Simulation summary

HSE06+BSE run on Al3P2As (P3m1), +0.75% uniaxial strain along [1-100] finished: refractive index at 589 nm including excitonic effects = 3.218
HSE06+BSE run on ScZn2SbO6 (R3), +3.6% uniaxial strain along [0001], other dimensions held finished: refractive index at 589 nm including excitonic effects = 2.079
HSE06+BSE run on chalcopyrite ZnSiN2, +2.4% biaxial strain in the (001) plane finished: refractive index at 589 nm including excitonic effects = 2.330 [experiment: ZnSiN2 (Pna21): refractive index 2.18 (film, at 676.4 nm, in the basal plane, TM guided mode, assumed to be n_y)]
HSE06+BSE run on zinc-blende BeSe (F-43m), +1.5% biaxial strain in the (001) plane finished: refractive index at 589 nm including excitonic effects = 2.644
HSE06+BSE run on CsInS2 (C2/c) finished: refractive index at 589 nm including excitonic effects = 2.210
HSE06+BSE run on MgAl2O4 (Imma) finished: refractive index at 589 nm including excitonic effects = 1.769 [experiment: MgAl2O4 (spinel, Fd-3m): refractive index 1.72 (visible light)]
HSE06+BSE run on Mg4SnGeO8 (F-43m) finished: refractive index at 589 nm including excitonic effects = 1.931
HSE06+BSE run on LuSeF (Cmcm) finished: refractive index at 589 nm including excitonic effects = 2.484
HSE06+BSE run on zincblende BP, +1.5% shear strain between [001] and [110] finished: refractive index at 589 nm including excitonic effects = 3.221 [experiment: unstrained BP (F-43m): refractive index 3.25 (at 589 nm)]
HSE06+BSE run on Mg2SSe (I-42d), -1% biaxial strain in the (001) plane finished: refractive index at 589 nm including excitonic effects = 2.328
HSE06+BSE run on SiGeO4 (Pnc2) finished: refractive index at 589 nm including excitonic effects = 1.892
HSE06+BSE run on MgAs2O6 (P-31m), -0.8% uniaxial strain along [11-20] finished: refractive index at 589 nm including excitonic effects = 1.909
HSE06+BSE run on Al2B3N5 (R3m), -2.25% biaxial strain in the (0001) plane finished: refractive index at 589 nm including excitonic effects = 2.135
HSE06+BSE run on PbBrI (P2_1/m), +2% biaxial strain in the (100) plane finished: refractive index at 589 nm including excitonic effects = 2.698
HSE06+BSE run on Si2N2O (Cmc2_1) finished: refractive index at 589 nm including excitonic effects = 1.869 [experiment: refractive index 1.855 (sinoite, at 589 nm, greatest principal value)]
HSE06+BSE run on In2Si2O7 (C2/m) finished: refractive index at 589 nm including excitonic effects = 1.915